Computed values

- ordered Zr₀.₅Hf₀.₅N [P4/mmm], (110) surface, 4.5 Å film: DFT-PBEsol surface energy σ 1.71 J/m^2
- rutile HfO₂, (001) surface, 9.6 Å film: DFT (LDA) (remark: doubtful: it includes the strain energy of another functional's geometry) surface energy σ 2.08 J/m^2
- akimotoite (MgSiO₃) [R-3], (10-11) surface, 7.8 Å film: PET-MAD-S 1.6+D3(BJ) (machine-learned potential) surface energy σ 2.16 J/m^2
- GeSnSSe [R3m], (11-20) surface, 8.0 Å film: DFT-r2SCAN surface energy σ 0.20 J/m^2
- ordered Ga₀.₅Al₀.₅P [R3m], (11-20) surface, 5.8 Å film: LAK (remark: doubtful: it includes the strain energy of another functional's geometry) surface energy σ 1.07 J/m^2
- Pd1 Pt1 Si2 [Pmn2₁], (010) surface, 5.5 Å film: vdW-DF surface energy σ 1.37 J/m^2
- Sn2GeSeTe2 [P3m1], (11-20) surface, 8.7 Å film: SCAN (remark: doubtful: it includes the strain energy of another functional's geometry) surface energy σ 0.26 J/m^2
- B1 Fe1 [Pnma], (001) surface, 9.9 Å film: DFT-PBEsol surface energy σ 3.34 J/m^2
- Br2 P1 Rb1 Ti1 [P-6m2], (11-20) surface, 4.2 Å film: DFT-PBEsol surface energy σ 0.21 J/m^2
- Mo1 N3 W2 [P-6m2], (11-20) surface, 7.1 Å film: DFT-r2SCAN (remark: doubtful: it includes the strain energy of another functional's geometry) surface energy σ 1.99 J/m^2
- La1 Na1 Ni2 O4 [Amm2], (010) surface, 7.3 Å film: MACE-MPA-0 (machine-learned potential) surface energy σ 0.56 J/m^2
- Bi2 In2 Ni3 [C2/m], (001) surface, 5.1 Å film: MACE-MPA-0 (machine-learned potential) surface energy σ 0.30 J/m^2